Computed values

formula & space group & system & functional & remark & static dielectric constant & observed \\
\hline
H4PbNCl3 & R3 & at 8 GPa & DFT (PBEsol) & - & 9.0 & - \\
barium bismuthate (BaBiO3) & R3 & - & DFT (r2SCAN) & - & 24.5 & BaBiO3 (C2/m): static permittivity = 30.4 \\
NaLa2TaO6 & P21/c & - & DFT (r2SCAN) & - & 26.4 & - \\
BaZn2O3 & Immm & - & r2SCAN+D3(BJ)-ATM & - & 22.9 & - \\
GaBr2I & P63/mmc & - & DFT (PBEsol) & doubtful & 15.2 & - \\
CsKAuSb & P21/m & at 2 GPa & DFT (r2SCAN) & doubtful & 10.3 & - \\
ordered RbLiTe0.75Se0.25 & I4mm & - & DFT (PBEsol) & - & 8.8 & - \\
Zr3GeO8 & I-42m & sheared by +1.5% between the [001] and [110] axes & DFT (r2SCAN) & - & 22.9 & - \\
TaIrGe & F-43m & -1% biaxial strain in the (110) plane & DFT (r2SCAN) & - & 23.7 & - \\
MgZn5S4Te2 & Cm & - & DFT (r2SCAN) & - & 9.1 & - \\
Ba4PoTe3 & Pm-3m & +1.6% biaxial strain in the (001) plane & DFT (PBEsol) & - & 13.8 & - \\
ordered In0.5Ga0.5Y2N3 & Cm & - & DFT (PBEsol) & doubtful & 22.3 & - \\
CaMg2H6 & P4/mmm & ε_biax = +1.6% in the (110) plane & DFT (PBEsol) & - & 13.7 & - \\
CdHe2TiF6 & Fm-3m & - & DFT (r2SCAN) & - & 6.5 & - \\
RbPdO6Br & P312 & in the unit cell of CsPdO6Br & r2SCAN+D3(BJ)-ATM & - & 9.2 & - \\
TeO3 & R-3c & - & r2SCAN+D3(BJ) & - & 12.5 & - \\
SrZnOTe & P63mc & ε_biax = +0.75% in the (10-10) plane & DFT (PBEsol) & - & 11.9 & - \\
GaAl2As2Sb & Pm & - & DFT (PBEsol) & doubtful & 13.7 & - \\
Na2TeSOF4 & Cm & - & DFT (r2SCAN) & - & 6.6 & - \\
CsBrF6 & R-3m & on the lattice of CsClF6 & DFT (r2SCAN) & - & 5.8 & - \\
cesium hexafluorohafnate (Cs2HfF6) & P-3m1 & - & DFT (r2SCAN) & - & 7.2 & - \\
K5H4Cl & Immm & in the unit cell of Rb5H4Cl & DFT (PBEsol) & - & 17.1 & - \\
BSiPN4 & R3 & +1.5% biaxial strain in the (10-10) plane & DFT (r2SCAN) & - & 6.4 & - \\
Ba2MgAlBO6 & R3m & - & DFT (r2SCAN) & - & 21.1 & - \\
CaGeTe2 & Pm & - & DFT (PBEsol) & doubtful & 37.1 & - \\
Rb2CaMgF6 & Fm-3m & - & DFT (PBEsol) & - & 8.1 & - \\
NaLi2BiBr6 & R-3 & +0.75% biaxial strain in the (0001) plane & DFT (r2SCAN) & - & 11.8 & - \\
RbY2InS4 & P-6m2 & ε_biax = +2% in the (11-20) plane & DFT (r2SCAN) & - & 20.4 & - \\
Sr2Ga2Al2TeS7 & Cm & +1.2% uniaxial strain along [100] & DFT (PBEsol) & - & 10.1 & - \\
Ba3S2Te & P-3m1 & - & DFT (PBEsol) & - & 14.6 & - \\
Cd4Al2PNO4 & Cm & - & r2SCAN+D3(BJ) & doubtful & 11.3 & - \\
Ba2WO5 & Pnma & - & DFT (PBEsol) & - & 80.3 & - \\